Simulation summary

According to r2SCAN meta-GGA, an O atom (bonded to 4 Ga; 2.86 Å from the defect) at an O vacancy holding one H (charge -1; as H on metal; the missing O was bonded to 2 Ga and 1 Zn; nearest metals Ga at 1.8 Å, Ga at 1.9 Å, Ga at 3.1 Å, Ga at 3.1 Å and Zn at 3.3 Å) in amorphous Ga-Zn-O with Ga:Zn = 2:1 (remark: not checked against measurements; a learned potential made the glass; metals trap two of the electrons; without the cell's charged background, about 0.2 eV higher per unit of positive charge; with the core hole its sign may differ) has an O 1s binding energy shift in the initial-state approximation, relative to the O mean in the pristine film of 0.50 eV and an O 1s binding energy shift without final-state effects, relative to the same atom in the absence of the defect of 0.28 eV.
At the r2SCAN meta-GGA level, an O atom (neighbours Zn at 1.92 Å (which has 4 O), Zn at 1.96 Å (4 O), Zn at 1.96 Å (4 O), Zn at 2.00 Å (4 O)) in amorphous Ga-Zn-O with Ga:Zn = 1:5 (quenched, defect-free, sample ID 7) (remark: not checked against measurements; a learned potential made the glass) shows an O 1s binding energy shift in the initial-state approximation, relative to the O mean in the pristine film of 0.12 eV.
According to r2SCAN meta-GGA, an O atom (of a hydroxyl; neighbours Ga at 1.95 Å (which has 5 O), Ga at 2.06 Å (5 O), In at 2.39 Å (6 O); H at 0.973 Å; 0.97 Å from the defect) at interstitial H (charge +1; as a hydroxyl; nearest metals Ga at 2.3 Å, Ga at 2.4 Å, In at 2.8 Å, Ga at 3.0 Å and Ga at 3.0 Å) in amorphous In-Ga oxide (In:Ga = 1:2) (remark: not checked against measurements; a learned potential made the glass; without the cell's charged background, about 0.2 eV higher per unit of positive charge; with the core hole its sign may differ) has an O 1s binding energy shift in the initial-state approximation, relative to the O mean in the pristine film of 1.03 eV and an O 1s binding energy shift without final-state effects, relative to the same atom in the absence of the defect of 1.88 eV.
According to r2SCAN meta-GGA, an O atom (neighbours Ga at 1.78 Å (which has 4 O), Zn at 1.89 Å (4 O), Zn at 1.94 Å (4 O); H at 2.30 Å; 2.3 Å from the defect) at interstitial H (charge -1; as H on metal; nearest metals Zn at 1.6 Å, Zn at 1.8 Å, Zn at 2.6 Å, Ga at 2.9 Å and Ga at 3.4 Å) in amorphous In-Ga-Zn oxide (In:Ga:Zn = 1:3:6) (remark: not checked against measurements; a learned potential made the glass; usually not the lowest form at this charge; includes a lasting rearrangement of the glass; without the cell's charged background, about 0.2 eV higher per unit of positive charge; with the core hole its sign may differ) has an O 1s binding energy shift in the initial-state approximation, relative to the O mean in the pristine film of -0.74 eV and an O 1s binding energy shift without final-state effects, relative to the same atom in the absence of the defect of -0.78 eV.
At the r2SCAN meta-GGA level, an O atom (neighbours Zn at 1.92 Å (which has 4 O), Zn at 2.02 Å (4 O), In at 2.16 Å (5 O), Zn at 2.16 Å (4 O); 2.25 Å from the defect) at an O vacancy (charge 0; the missing O was bonded to 3 In and 1 Zn; nearest metals In at 1.9 Å, Zn at 2.3 Å, In at 2.4 Å, In at 2.5 Å and Zn at 2.8 Å) in amorphous In-Ga-Zn-O (In:Ga:Zn = 2:1:3) (remark: not checked against measurements; a learned potential made the glass; it may ionize in a larger cell; with the core hole its sign may differ) shows an O 1s binding energy shift in the initial-state approximation, relative to the O mean in the pristine film of -0.12 eV and an O 1s binding energy shift without final-state effects, relative to the same atom in the absence of the defect of 0.64 eV.
According to r2SCAN meta-GGA, an O atom (bonded to 3 Ga; 2.64 Å from the defect) at an O vacancy holding one H (charge +1; as H on metal; the missing O was bonded to 2 Ga and 1 Zn; nearest metals Ga at 1.7 Å, Zn at 2.0 Å, Ga at 2.5 Å, Ga at 2.8 Å and Ga at 3.2 Å) in amorphous Ga-Zn-O with Ga:Zn = 5:1 (remark: not checked against measurements; a learned potential made the glass; without the cell's charged background, about 0.2 eV higher per unit of positive charge; with the core hole its sign may differ) has an O 1s binding energy shift in the initial-state approximation, relative to the O mean in the pristine film of 0.32 eV and an O 1s binding energy shift without final-state effects, relative to the same atom in the absence of the defect of -0.14 eV.
According to r2SCAN meta-GGA, an O atom (bonded to 3 In; 2.88 Å from the defect) at an O vacancy holding one H (charge -1; as H on metal; the missing O was bonded to 2 In and 2 Ga; nearest metals Ga at 2.3 Å, In at 2.3 Å, Ga at 2.5 Å, In at 2.7 Å and Ga at 2.8 Å) in amorphous In-Ga-O with In:Ga = 1:1 (remark: not checked against measurements; a learned potential made the glass; it may ionize in a larger cell; metals trap two of the electrons, and in HSE06 such forms are almost never as stable as charge +1; without the cell's charged background, about 0.2 eV higher per unit of positive charge; with the core hole its sign may differ) has an O 1s binding energy shift in the initial-state approximation, relative to the O mean in the pristine film of -0.51 eV and an O 1s binding energy shift without final-state effects, relative to the same atom in the absence of the defect of -0.15 eV.
According to r2SCAN meta-GGA, an O atom (bonded to 3 In and 1 Zn; 3.37 Å from the defect) at an O vacancy (charge 0; the missing O was bonded to 3 In and 1 Zn; nearest metals In at 2.0 Å, In at 2.1 Å, Zn at 2.5 Å, In at 2.7 Å and Zn at 2.9 Å) in amorphous In-Ga-Zn-O (In:Ga:Zn = 3:1:1) (remark: not checked against measurements; a learned potential made the glass; it may ionize in a larger cell; with the core hole its sign may differ) has an O 1s binding energy shift in the initial-state approximation, relative to the O mean in the pristine film of -0.02 eV and an O 1s binding energy shift without final-state effects, relative to the same atom in the absence of the defect of -0.18 eV.
According to r2SCAN meta-GGA, an O atom (bonded to 2 In and 2 Zn; to 2 In and 1 Zn without the defect; 3.15 Å from the defect) at an O vacancy with one H 4.3 Å away (charge -1; as H on metal; the missing O was bonded to 2 In and 2 Zn; the metals nearest to the vacant site are In at 1.7 Å, Zn at 1.9 Å, Zn at 2.0 Å, Zn at 2.6 Å and Zn at 3.3 Å) in amorphous In-Ga-Zn oxide (In:Ga:Zn = 1:1:2) (remark: not checked against measurements; a learned potential made the glass; it may ionize in a larger cell; metals trap two of the electrons, and in HSE06 such forms are almost never as stable as charge +1; includes a lasting rearrangement of the glass; without the cell's charged background, about 0.2 eV higher per unit of positive charge; with the core hole its sign may differ) has an O 1s binding energy shift in the initial-state approximation, relative to the O mean in the pristine film of -0.10 eV and an O 1s binding energy shift without final-state effects, relative to the same atom in the absence of the defect of 0.52 eV.
According to r2SCAN meta-GGA, an O atom (of a hydroxyl; neighbours Zn at 1.97 Å (which has 4 O), Zn at 2.06 Å (4 O), Ga at 2.10 Å (5 O); H at 0.984 Å; 0.98 Å from the defect) at interstitial H (charge +1; as a hydroxyl; nearest metals Zn at 2.3 Å, Zn at 2.5 Å, Ga at 2.7 Å, Ga at 3.0 Å and In at 3.0 Å) in amorphous InGaZnO4 generated with a cooling rate of 270 K/ps (remark: not checked against measurements; a learned potential made the glass; without the cell's charged background, about 0.2 eV higher per unit of positive charge; with the core hole its sign may differ) has an O 1s binding energy shift in the initial-state approximation, relative to the O mean in the pristine film of 0.87 eV and an O 1s binding energy shift without final-state effects, relative to the same atom in the absence of the defect of 1.54 eV.
At the r2SCAN meta-GGA level, an O atom (bonded to 2 In, 1 Ga and 1 Zn; 2.55 Å from the defect) at an O vacancy holding one H (charge -1; as H on metal; the missing O was bonded to 1 In and 2 Ga; nearest metals Ga at 1.6 Å, In at 1.7 Å, Ga at 2.1 Å, In at 3.5 Å and In at 3.6 Å) in amorphous In-Ga-Zn-O (In:Ga:Zn = 4:1:1) (remark: not checked against measurements; a learned potential made the glass; it may ionize in a larger cell; metals trap two of the electrons, and in HSE06 such forms are almost never as stable as charge +1; without the cell's charged background, about 0.2 eV higher per unit of positive charge; with the core hole its sign may differ) shows an O 1s binding energy shift in the initial-state approximation, relative to the O mean in the pristine film of 0.29 eV and an O 1s binding energy shift without final-state effects, relative to the same atom in the absence of the defect of -0.10 eV.
According to r2SCAN meta-GGA, an O atom (bonded to 1 In, 2 Ga and 1 Zn; 2.84 Å from the defect) at interstitial H (charge +1; as a hydroxyl; nearest metals Zn at 2.3 Å, Zn at 2.4 Å, Ga at 2.4 Å, Ga at 2.5 Å and In at 3.0 Å) in amorphous In-Ga-Zn-O (In:Ga:Zn = 2:3:1) (remark: not checked against measurements; a learned potential made the glass; without the cell's charged background, about 0.2 eV higher per unit of positive charge; with the core hole its sign may differ) has an O 1s binding energy shift in the initial-state approximation, relative to the O mean in the pristine film of 0.67 eV and an O 1s binding energy shift without final-state effects, relative to the same atom in the absence of the defect of 0.10 eV.
According to r2SCAN meta-GGA, an O atom (neighbours Zn at 1.90 Å (which has 4 O), Ga at 1.91 Å (5 O), In at 2.16 Å (5 O); 2.44 Å from the defect) at interstitial H (charge -1; as H on metal; nearest metals In at 1.9 Å, Ga at 1.9 Å, Zn at 2.0 Å, Ga at 3.1 Å and Ga at 3.3 Å) in amorphous In-Ga-Zn-O (In:Ga:Zn = 1:3:2) (remark: not checked against measurements; a learned potential made the glass; usually not the lowest form at this charge; without the cell's charged background, about 0.2 eV higher per unit of positive charge; with the core hole its sign may differ) has an O 1s binding energy shift in the initial-state approximation, relative to the O mean in the pristine film of -0.81 eV and an O 1s binding energy shift without final-state effects, relative to the same atom in the absence of the defect of -0.82 eV.
At the r2SCAN meta-GGA level, an O atom (bonded to 3 In and 1 Zn; 3.17 Å from the defect) at an O vacancy (charge 0; the missing O was bonded to 2 In and 2 Zn; nearest metals In at 1.5 Å, Zn at 1.9 Å, Zn at 2.4 Å, In at 2.5 Å and Zn at 2.9 Å) in amorphous In-Zn oxide (In:Zn = 1:2) (remark: not checked against measurements; a learned potential made the glass; includes a lasting rearrangement of the glass; with the core hole its sign may differ) shows an O 1s binding energy shift in the initial-state approximation, relative to the O mean in the pristine film of -0.39 eV and an O 1s binding energy shift without final-state effects, relative to the same atom in the absence of the defect of 0.15 eV.
At the r2SCAN meta-GGA level, an O atom (bonded to 4 In; 3.36 Å from the defect) at an O vacancy holding two H (charge +2; as one H on metal and a hydroxyl; the missing O was bonded to 2 In and 2 Zn; nearest metals Zn at 1.9 Å, In at 2.1 Å, Zn at 2.6 Å, In at 3.0 Å and In at 3.6 Å) in amorphous In-Zn oxide (In:Zn = 1:1) (remark: not checked against measurements; a learned potential made the glass; without the cell's charged background, about 0.2 eV higher per unit of positive charge; with the core hole its sign may differ) shows an O 1s binding energy shift in the initial-state approximation, relative to the O mean in the pristine film of 0.07 eV and an O 1s binding energy shift without final-state effects, relative to the same atom in the absence of the defect of -0.01 eV.
According to r2SCAN meta-GGA, an O atom (bonded to 2 Ga and 1 Zn; 3.17 Å from the defect) at an O vacancy holding two H (charge 0; as two H on metals; the missing O was bonded to 2 Ga and 1 Zn; nearest metals Ga at 1.8 Å, Zn at 2.0 Å, Zn at 3.0 Å, Zn at 3.1 Å and Ga at 3.2 Å) in amorphous Ga-Zn-O with Ga:Zn = 1:1 (remark: not checked against measurements; a learned potential made the glass; includes a lasting rearrangement of the glass; with the core hole its sign may differ) has an O 1s binding energy shift in the initial-state approximation, relative to the O mean in the pristine film of 0.16 eV and an O 1s binding energy shift without final-state effects, relative to the same atom in the absence of the defect of -0.05 eV.